Simulation summary

We ran ωB97M-V//ωB97X-D3(BJ) on the dissociation of gaseous Ta(SiH$_{3}$)Cl$_{4}$⁻ into TaCl$_{4}$⁻ and SiH$_{3}$ (remark: not checked against measurements; a ground state's spin is unsure) and found that its dissociation energy D_0 is 2.43 eV. We ran ωB97M-V//ωB97X-D3(BJ) on the gas-phase dissociation TaMeCl3⁺ → TaCl3⁺ + CH3 (remark: not checked against measurements) and found that its dissociation energy D_0 is 3.60 eV. We ran ωB97M-V//ωB97X-D3(BJ) on the gas-phase dissociation GeH(OMe)⁻ → GeH⁻ + OCH3 (remark: not checked against measurements) and found that its dissociation energy D_0 is 3.23 eV. We ran ωB97M-V//ωB97X-D3(BJ) on the gas-phase dissociation SiF3(OCH2CF3)⁻ → SiF3⁻ + OCH2CF3 (remark: not checked against measurements; the ion is at best metastable) and found that its dissociation energy D_0 is 2.61 eV. When the gas-phase dissociation Ru(MeCp)H⁻ → RuH⁻ + MeCp is calculated with ωB97M-V//ωB97X-D3(BJ) (remark: not checked against measurements; a ground state's spin is unsure; spin-contaminated), the dissociation energy D_0 is 3.58 eV. We ran ωB97M-V//ωB97X-D3(BJ) on the gas-phase dissociation HfCl3(Me-amd)⁻ → HfCl3⁻ + Me-amd (Me-amd: N,N'-dimethylacetamidinato) (remark: not checked against measurements) and found that its dissociation energy D_0 is 4.36 eV. When the gas-phase dissociation SiMe2(OSiMe3)2⁺ → (CH3)2SiOSi(CH3)2OSi(CH3)3⁺ + CH3 (parent molecule: octamethyltrisiloxane) is calculated with ωB97M-V//ωB97X-D3(BJ) (remark: not checked against measurements), the dissociation energy D_0 is 0.59 eV. We ran ωB97M-V//ωB97X-D3(BJ) on the TaBr$_{2}$ + O⁺ dissociation channel of isolated TaOBr$_{2}$⁺ (remark: not checked against measurements; a ground state's spin is unsure) and found that its dissociation energy D_0 is 13.28 eV. We ran ωB97M-V//ωB97X-D3(BJ) on C$_{2}$F$_{5}$Br⁻(g) → CF$_{3}$CFBr(g) + F⁻(g) (parent molecule: bromopentafluoroethane) (remark: not checked against measurements) and found that its dissociation energy D_0 is 2.64 eV. We ran ωB97M-V//ωB97X-D3(BJ) on the gas-phase dissociation HfCp(NH2)⁻ → Hf(NH2) + Cp⁻ (remark: not checked against measurements) and found that its dissociation energy D_0 is 2.75 eV. When the reaction CrO$_{2}$I$_{2}$⁺(g, rearranged) → CrOI$_{2}$⁺(g) + O(g) is calculated with ωB97M-V//ωB97X-D3(BJ) (remark: not checked against measurements; unsure, as CCSD(T) disagrees; the double hybrid and the other functionals disagree; a ground state's spin is unsure; spin-contaminated), the dissociation energy D_0 is 3.71 eV. We ran ωB97M-V//ωB97X-D3(BJ) on the dissociation of gas-phase NbFCl$_{2}$⁺ into NbFCl⁺ and Cl (remark: not checked against measurements) and found that its dissociation energy D_0 is 4.13 eV. When the gas-phase dissociation Mo(NtBu)2(NMe2)2⁻ → Mo(NtBu)2(NMe2)⁻ + NMe2 is calculated with ωB97M-V//ωB97X-D3(BJ) (remark: not checked against measurements), the dissociation energy D_0 is 2.39 eV. We ran ωB97M-V//ωB97X-D3(BJ) on the gas-phase dissociation Mg(NH2)(OtBu)⁻ → Mg(OtBu) + NH2⁻ (remark: not checked against measurements) and found that its dissociation energy D_0 is 3.15 eV. When the gas-phase fragmentation [SnCl$_{4}$(OH$_{2}$)]⁺ → [SnCl$_{4}$]⁺ + H$_{2}$O is calculated with ωB97M-V//ωB97X-D3(BJ) (remark: not checked against measurements), the dissociation energy D_0 is 1.25 eV. We ran ωB97M-V//ωB97X-D3(BJ) on the gas-phase dissociation Nb(NH2)4⁺ → Nb(NH2)3⁺ + NH2 (remark: not checked against measurements) and found that its dissociation energy D_0 is 4.05 eV.